Calculated properties

compound & space group & case & theory & remark & result \\
\hline
PbB2O3F2 & P31m & - & r²SCAN & signs depend on the cell's orientation & piezoelectric strain coefficient (d11) 0.3 pC/N; piezoelectric strain coefficient (d15) 18.6 pC/N; piezoelectric strain coefficient (d31) 3.7 pC/N; piezoelectric strain coefficient (d33) 15.5 pC/N \\
Li$_2$O$_{15}$P$_2$U$_3$ & #141 & - & r²SCAN & - & rms displacement at 298 K (Li, c) 0.134 Å; rms displacement at 298 K (Li, perpendicular to c) 0.156 Å; rms displacement at 298 K (U, c) 0.079 Å; rms displacement at 298 K (U, perpendicular to c) 0.082 Å; rms displacement at 298 K (P, c) 0.079 Å; rms displacement at 298 K (P, perpendicular to c) 0.082 Å \\
CuAl2CrTi2S8 & Cm & - & HSE & - & electronic permittivity 7.81; refractive index 2.79; birefringence 0.112; reflectance below the gap 0.224; electronic polarisability 41.6 Å³ per formula unit \\
F$_6$MnSrZn & #149 & - & r2SCAN+U and HSE06 & - & largest longitudinal e 0.07 C/m²; largest longitudinal d 1.6 pC/N; largest shear d 3.2 pC/N; size of hydrostatic d 0.0 pC/N; largest longitudinal g 26.0 mV m/N; largest thickness coupling k2 0.1 % \\
K$_2$O$_3$Te & #147 & - & r²SCAN & - & mean phonon frequency (K) 126 cm-1; mean phonon frequency (Te) 171 cm-1; mean phonon frequency (O) 362 cm-1 \\
orthorhombic perovskite GaHoO$_3$ & - & T = 300 K & r²SCAN & - & median free path (heat carriers) 50 nm; median speed (heat carriers) 2.9 km/s; median lifetime (heat carriers) 16 ps \\
Ca$_3$P$_2$ & #206 & T = 600 K & r2SCAN+rVV10 & - & frequency below which heat is carried (50%) 47 cm-1; frequency below which heat is carried (90%) 133 cm-1 \\
CaMg$_2$O$_{12}$S$_3$ & #176 & conduction electrons & HSE06 + SOC & - & Seebeck coefficient at 900 K (doping 1e+18 per cm³) -577 μV/K; Seebeck coefficient at 900 K (doping 1e+19 per cm³) -380 μV/K; Seebeck coefficient at 900 K (doping 1e+20 per cm³) -191 μV/K; Seebeck coefficient at 900 K (doping 1e+21 per cm³) -46 μV/K \\
Nb$_2$O$_6$Ra & #14 & - & r²SCAN & - & rms displacement along one axis at 298 K (Ra) 0.108 Å; rms displacement along one axis at 298 K (Nb) 0.063 Å; rms displacement along one axis at 298 K (O) 0.093 Å \\
ZnIn2SeS3 & P2/m & holes & r2SCAN + SOC & - & Seebeck coefficient at 600 K (doping 1e+18 per cm³) 623 μV/K; Seebeck coefficient at 600 K (doping 1e+19 per cm³) 426 μV/K; Seebeck coefficient at 600 K (doping 1e+20 per cm³) 240 μV/K; Seebeck coefficient at 600 K (doping 1e+21 per cm³) 104 μV/K \\
Ca$_4$S$_3$Se & #123 & hole carriers & r2SCAN + SOC & - & Seebeck coefficient at 600 K (doping 1e+18 per cm³) 591 μV/K; Seebeck coefficient at 600 K (doping 1e+19 per cm³) 395 μV/K; Seebeck coefficient at 600 K (doping 1e+20 per cm³) 210 μV/K; Seebeck coefficient at 600 K (doping 1e+21 per cm³) 80 μV/K \\
argyrodite BrLi$_6$O$_5$P & - & - & r²SCAN & - & rms displacement along one axis at 298 K (Li) 0.146 Å; rms displacement along one axis at 298 K (P) 0.073 Å; rms displacement along one axis at 298 K (O) 0.088 Å; rms displacement along one axis at 298 K (Br) 0.111 Å \\